Simulation summary

rev-vdW-DF2 gives the band of the C-H stretch of CH bonded to three C (5 modes per cell) at the reacting site before the step C-H* + Hf(NMe2)4 → C-Hf(NMe2)3* + HNMe2 on H-terminated diamond(111) (one H per surface C atom) (computational cell 0.9 nm² in area) (remark: not checked against measurements) an I_IR per cell (E ⊥ surface) of 65 km/mol. LC-ωPBE-D3(BJ)/SMD//B3LYP-D4 predicts that Si–N bond rupture upon HCl attack on the silicon nitride model compound Si(NH2)2F-NHSiH3 in aqueous media (1 M pre-complexed etchant, +3 explicit H2O, associative route) (remark: this method missed its lab check; the change with temperature is unreliable; probably overstates the barrier, as another protonated group would leave first; another of the molecules may react from a side branch more easily; ωB97M-V's Si-N barriers are far below those from measured etch rates) has a log10 of the Eyring rate constant per bond (s⁻¹) at 80 °C and 1 M preassociated etchant of 1.4. RPBE//rev-vdW-DF2 gives the reaction Mo(CH2CHCH2)Cp(CO)2* → Mo(CH2CCH2)Cp(CO)2* + H* on Mo(321) precovered with 6.6 CO per nm² (slab area 1.67 × 10⁻¹⁴ cm² per cell) (remark: the barrier may be far too high, as the path may not begin at the reactant's lowest pose; the clean surface was searched harder than the layer) a difference in gas-referenced transition-state energy between the covered and clean surfaces (covered − clean) of 2.61 eV. PBEsol gives O substituting for N at the Σ13 (510)[001] symmetric tilt grain boundary in rock-salt TiN (one solute atom per 0.91 nm²) (remark: not checked against measurements) a Rice-Wang change in work of separation per solute atom, solute left in its as-cleaved position (negative if embrittling) of 0.11 eV. r2SCAN predicts that SnS-structured monolayer SiTe (undisplaced configuration, polar-phase lattice constants) (remark: not checked against measurements; the gap closes away from the polar form, so it's sensitive to the k-mesh; the gap closes, so it's sensitive to the k-mesh) has an energy difference ΔE relative to the polar phase of 191.51 meV per 4-atom cell. r2SCAN+rVV10 gives one Ar atom in Na2Si2O5 glass (energetically preferred site in one glass model, centered 2.26 Å from the nearest atom of the unperturbed network, closest approach Ar–Na at 2.73 Å, guest at rest) (remark: a learned potential made the glass; bonds of the glass change) a Bader topological charge of Ar of -0.01 e, a largest atomic displacement u_max (glass atoms only) of 0.51 Å and a strain energy stored in the glass of 0.09 eV. LC-ωPBE-D3(BJ)/SMD//B3LYP-D4 predicts that the cleavage of the Ga–N bond by aqueous OH⁻ in the GaCl2(H2O)-NHGa(OH)2(H2O) cluster model of GaN (reactants plus 3 explicit H2O, etchant conc. 1 M, hydrolysis route) (remark: this method missed its lab check; the metal has fewer neighbors than in many solids, so may react far more easily than its film; the metal may hold too few waters; ωB97M-V's barriers on metals are below measured ones; forms with a further bridge, which can be much lower, were left out) has a Gibbs free energy barrier at 25 °C (largest rise from the reactants or any preceding minimum) of 64.6 kJ mol⁻¹ and a log10 of the Eyring rate constant per bond (s⁻¹) at 25 °C and 1 M etchant of 1.5. PBEsol on r2SCAN geometries gives solute Sb atoms in tantalum carbide (TaC) in Fm-3m (chemical potentials bounded by the elemental phases or spontaneous vacancy formation, competing compounds not considered) (remark: not checked against measurements) an activation energy for interstitial diffusion at equilibrium under Ta-rich conditions, referenced to the most stable site of 12.13 eV and an activation energy for interstitial diffusion at equilibrium under C-rich conditions, referenced to the most stable site of 12.56 eV.